Computed values

rutile magnesium fluoride (P4$_2$/mnm), calcium incorporated on the magnesium sublattice, optimal growth conditions for doping, Ca at -1.2 eV and Mg at 0 eV on a chemical-potential scale where the pure elements are 0 / r2SCAN with HSE06 band edges (remark: not checked against measurements) / formation energy with Fermi level at valence band top (charge 0) 0.76 eV / formation energy with Fermi level in mid gap 0.76 eV
single P adatom on the Mo(100) surface / r2SCAN+rVV10 (remark: this method missed its lab check on barriers; the slab's magnetism may be an artefact) / hopping diffusion barrier in the easiest direction 1.807 eV